DFT results

crystal  case  functional  harmonic ¹⁶O → ¹⁸O isotope shift for the defect O atom [cm^-1]
zinc-blende GaAs  O at an interstitial site, charge 0, C1 symmetry, local vibrational mode: the 2nd highest of 2  r2SCAN  -13.5